{"formula": "MnAu6Ag2", "sg": "C2/m, monoclinic", "xc": "DFT-r2SCAN", "total magnetic moment per atom [μB per atom]": 0.5}